First-principles data

At the hybrid DFT (HSE06) level, CdCN2 (cadmium cyanamide) (space group I-4m2) shows a calculated smallest direct gap of 4.376 eV.
At the hybrid DFT (HSE06) level, FrK2F3 (space group P-3m1) (uniaxial [0001] strain of +2.4%) shows a calculated smallest direct gap of 7.109 eV, an energy relative to the unstrained cell of 1.282 meV/atom and a uniaxial stress, positive in tension of 0.777 GPa.
At the rSCAN level, GaAlAsSb (space group Pmm2) (biaxial ε∥ = -0.8%, (001) plane) shows an energy relative to the unstrained cell of 1.184 meV/atom and a mean in-plane stress, positive in tension of -0.890 GPa.
At the DFT (PBEsol) level, Sc10CuAu (space group I4/mmm) shows an energy of formation of -0.1 eV/atom.